Calculated properties

crystal  symmetry  case  theory  total energy per atom referenced to zero strain [meV atom⁻¹]  average of the two in-plane principal stresses (tension taken as positive) [GPa]
PtNiSi2  Pmn21  -0.8% biaxial strain in the (100) plane  MACE-MPA-0 (machine-learned potential)  0.993  -1.442
Sn2Pb2S2TeSe  Pmm2  (001) in-plane biaxial strain of +2%  PET-MAD-S 1.6 (machine-learned potential)  5.266  1.374
TiZrHf2O8  C222  (001) in-plane biaxial strain of +3.6%  r2SCAN+D3(BJ)  20.53  6.816
MoW2  P-3m1  (0001) in-plane biaxial strain of +1.5%  PET-MAD-S 1.6 (machine-learned potential)  8.648  5.804